First-principles data

Task: estimate the rev-vdW-DF2 result for the reaction Ru(cymene)(chd)* → Ru(cyclo[CH2CHCHCHCHCH])(cymene)* + H* on Ru(0001) precovered with 5.7 NH per nm² (1.59 nm² cell, chd: 1,3-cyclohexadiene, cymene: p-cymene) (remark: this method missed its lab check on clean surfaces' barriers).
Answer: transition-state energy relative to the adsorbed reactant 0.86 eV